DFT results

r2SCAN run on amorphous InGaZnO₄, O atom (bonded to 1 In and 3 Zn at 1.96 to 2.09 Å), pristine structure from quench run 5 (remark: such values missed their lab check; a learned potential made the glass) finished: quadrupole coupling C_Q of ¹⁷O = -2.42 MHz, field-gradient asymmetry η = 0.60